crystal; theory; Zn-O distance to the leaving ligand in the reactant [Å]; total Wiberg-Mayer bond order to the leaving ligand; relaxed force constant of the bond that breaks [N/m]; Bader charge on the leaving ligand in the reactant [e]; electronic dissociation energy to unrelaxed fragments [kJ/mol]
the gas-phase reaction Zn(OiPr)2 → Zn(OiPr) + OiPr; PBE0-D3(BJ); 1.759; 0.48; 352; -0.60; 357
gas-phase reaction ZnH(OMe) → ZnH + OMe; PBE0-D3(BJ); 1.759; 0.38; 352; -0.65; 365
gas-phase reaction ZnH(OEt) → ZnH + OEt; PBE0-D3(BJ); 1.762; 0.38; 345; -0.64; 368
gas-phase reaction ZnMe(OEt) → ZnMe + OEt; PBE0-D3(BJ); 1.768; 0.40; 337; -0.65; 367